formula; space group; functional; Reuss bulk modulus at 300 K from a machine-learning interatomic potential [GPa]
CeNiAl2; Cmcm; PET-OMat, Reuss's bound at 300 K (on a structure that the potential relaxed and DFT didn't); 65